At the optB86b-vdW level, trigonal CdZn5S5Se (space group P3m1) shows a me* of 0.15 m0. At the HSE06 level, rhombohedral SbAlF6 (space group R-3) (remark: doubtful) shows a me* of 0.91 m0.